{"compound": "ZrSi3O8", "space_group": "R3m", "system": "under an applied pressure of 0.5 GPa", "method": "rigid-ion Morse (force field)", "cell volume per atom [Å³/atom]": 20}